Computed values

formula & space group & method & max. AM spin splitting [eV] & average altermagnetic spin splitting [eV] & energy of the lowest non-altermagnetic order relative to the lowest altermagnetic order [meV per magnetic atom] \\
\hline
Co2I3Cl & P21 & r²SCAN+rVV10 & 0.24 & 0.023 & 8.7 \\